DFT results

According to r²SCANh, of the electrons alone, at long wavelengths, CdTiO3 in Pnma has a birefringence magnitude of 0.018 and an index of refraction (n) of 2.433.
According to r²SCAN, of the electrons alone, at long wavelengths, BaCa3Sc2Ta2O12 in Pn-3, cubic has a birefringence magnitude of 0.000 and an index of refraction (n) of 2.093.